crystal	symmetry	case	functional	remark	result
tungsten arsenide W₂As₃	C2/m	-	DFT (PBE)	-	volume 17.7 Å³/atom
indium gallium arsenide In₂GaAs₃	I-4m2	-	DFT (PBE)	-	formation energy -0.26 eV/atom
sodium lithium cadmium bromide Na₃Li₃CdBr₈	C2/m	+0.75% equibiaxial strain in (100)	PW91	doubtful	hole mass (harmonic mean over directions) 1.512 m_e
ordered In₀.₅Ga₀.₅N	P3m1	-3% equibiaxial strain in (11-20)	DFT (PBEsol)	-	strain normal to the (11-20) plane 2.798 %
PbSc₂B₂O₇	R32	uniaxially strained by -1% along [0001]	r2SCAN meta-GGA	-	mean transverse strain 0.354 %
Sb₂Se₂Te	R-3m	-	r2SCAN+rVV10	doubtful: it includes the strain energy of another functional's geometry	formation energy -0.19 eV/atom
Mo4AlC3	P63/mmc	+3% uniaxial strain along [11-20]	r2SCAN meta-GGA	-	density of states within about 0.4 eV of the Fermi level 0.583 states/eV per atom; energy relative to the unstrained cell 7.627 meV/atom; uniaxial stress, positive in tension 6.277 GPa
GeF₂	P2₁2₁2₁	-1% equibiaxial strain in (100)	rev-vdW-DF2	-	hole mass (harmonic mean over directions) 2.362 m_e; energy relative to the unstrained cell 0.392 meV/atom; mean in-plane stress, positive in tension -0.264 GPa